Computed values

1. antimony at the (10-12)[1-210] symmetric tilt grain boundary in hcp ruthenium, A = 0.69 nm² per solute: RPBE (remark: only its sign in r2SCAN was checked against measurements) change in ideal work of separation per segregant atom, Rice-Wang thermodynamic model, segregant remaining at its as-fractured site (negative if embrittling) -0.98 eV
2. In segregated at the Σ7 (321)[-111] symmetric tilt grain boundary in fcc Cu, A = 0.96 nm² per solute: DFT-r2SCAN (remark: only its sign was checked against measurements) Rice-Wang change in work of separation per solute atom, solute at its most stable site on either fracture surface (negative if embrittling) -0.56 eV, change in work of separation per unit area (solute at its most stable site on either fracture surface) -0.09 J m-2
3. iron solute at the Σ5 (210)[001] coincidence-site-lattice symmetric tilt boundary in bcc molybdenum, A = 0.89 nm² per solute: DFT-PBEsol (remark: only its sign in r2SCAN was checked against measurements) change in ideal work of separation per segregant atom, Rice-Wang thermodynamic model, segregant remaining at its as-fractured site (negative if embrittling) 0.35 eV